First-principles data

DFT-HSE06 run on C dangling bond (three Si back bonds) near the interface of SiO2 with the polar faces of 4H-SiC, 0.8 Å into the 4H-SiC from interface 2, the C face, (000-1), of 4H-SiC against SiO2, total charge +1, reaction: among the atoms of C-H + H on an anion, a step that breaks O-H and forms C-H (remark: one path at one site in one model; a more direct path may be much lower; this method missed its lab check) finished: TS energy w.r.t. neutral DB + H2(g) + h⁺ at E_VBM(4H-SiC) = -1.49 eV